First-principles data

Within r2SCAN, Sn on Ga's site in zinc-blende GaAs (F-43m) (charge +1) is found to have an off-center displacement of Sn of 0.00 angstrom.
A Sn dopant on an In site (SnIn) in rhombohedral IGZO (#160) (ordered cell, defect charge +1) was studied in r2SCAN, where its off-center displacement of Sn equals 0.01 angstrom.